DFT results

r²SCAN run on orthorhombic Ir3PtSn4 (space group No. 53) finished: ΔHf = -0.35 eV per atom
HSE06+D3 run on tetragonal In3GaN4 (space group No. 121) finished: ΔHf = -0.14 eV per atom
r²SCAN run on tetragonal YHfN2 (space group No. 123) finished: ΔHf = -1.87 eV per atom
r²SCAN run on cubic MgFeRh2 (space group No. 225) finished: ΔHf = -0.40 eV per atom
optB86b-vdW run on monoclinic Ga6SbIO14F2 (space group No. 12) finished: ΔHf = -1.67 eV per atom
r²SCAN run on YInAs (space group P4/nmm) finished: ΔHf = -1.01 eV per atom
r²SCAN run on monoclinic Ni4Zn3Sn (space group No. 12) finished: ΔHf = -0.18 eV per atom
r²SCAN+rVV10 run on orthorhombic EuSc22HfTe12S24 (space group No. 25) finished: ΔHf = -1.91 eV per atom
r²SCAN+U run on Li4Fe3Cr3V2O16 (space group P-1) finished: ΔHf = -2.17 eV per atom
HSEsol run on Cu3Zn2TaO6 (space group C2/m) finished: ΔHf = -1.56 eV per atom
r²SCAN run on triclinic Y9Hf10N20 (space group No. 2) finished: ΔHf = -1.96 eV per atom
r²SCAN+rVV10 run on tetragonal AgInHfS4 (space group No. 91) finished: ΔHf = -1.00 eV per atom
r²SCAN+rVV10 run on monoclinic NaLaSe2 (space group No. 12) finished: ΔHf = -1.98 eV per atom
r²SCAN+rVV10 run on trigonal BiMg2Te2 (space group No. 164) finished: ΔHf = -0.74 eV per atom
r²SCAN run on monoclinic La15TcO15Se4S8F (space group No. 6) finished: ΔHf = -2.98 eV per atom
r²SCAN run on tetragonal Ca2MgPd13Si2 (space group No. 99) finished: ΔHf = -0.59 eV per atom
r²SCAN run on hexagonal HfAl12 (space group No. 176) finished: ΔHf = -0.03 eV per atom
r²SCAN run on tetragonal SrCa3Y2Hf8Cu3Te6 (space group No. 139) finished: ΔHf = -0.97 eV per atom
r²SCAN run on cubic Hf2Ta6C7 (space group No. 212) finished: ΔHf = -0.84 eV per atom
r²SCAN run on Hf2Zr3Ge5 (space group R-3m) finished: ΔHf = -0.79 eV per atom
r²SCAN run on cubic dititanium oxide (space group No. 227) finished: ΔHf = -1.83 eV per atom
r²SCAN run on tetragonal TlCaN (space group No. 129) finished: ΔHf = -0.47 eV per atom
r²SCAN+rVV10 run on IrN4F2 (space group I41/a) finished: ΔHf = -0.64 eV per atom
r²SCAN run on Sc2SnS4 (space group Pnma) finished: ΔHf = -1.68 eV per atom